{"compound": "gas-phase reaction RhCp(C2Me2)(CO) → RhCp(CO) + butyne", "system": "C2Me2: 2-butyne, butyne: 2-butyne", "method": "CCSD(T)//PBE0-D3(BJ)", "remark": "not checked against measurements; a ground state's spin is unsure", "bond dissociation enthalpy (BDE) at 298 K [kJ mol⁻¹]": 191.2}